threefold-coordinated N with a dangling bond (bonded to three Ga) near Si3N4/GaN interfaces on polar GaN faces, d = 1.0 Å into GaN, interface 2: N-polar GaN(000-1)/Si3N4 / TASK (remark: one site in one model; shallow levels aren't counted; the defect moves or rebonds away from this site) / thermodynamically stable charge state for E_F at the GaN valence band maximum 1 e / q(E_F = E_CBM), GaN -1 e
an N vacancy near the interface of SiO2 on GaN(1-100), 0.5 Å into the GaN from interface 1 / HISS (remark: one site in one model; shallow levels aren't counted; the defect moves or rebonds away from this site; includes a wider rearrangement of the stack; the carrier is trapped on other atoms nearby) / thermodynamically stable charge state for E_F at the GaN valence band maximum 3 e / q(E_F = E_CBM), GaN -1 e
V_O defect in the interface region of Al2O3 on GaN(0001), 0.8 Å inside the a-Al2O3 layer, measured from interface 1 with the Ga-face (0001) of GaN / HISS (remark: one site in one model; shallow levels aren't counted; a lower structure may be missing) / thermodynamically stable charge state for E_F at the GaN valence band maximum 2 e / q(E_F = E_CBM), GaN 0.00 e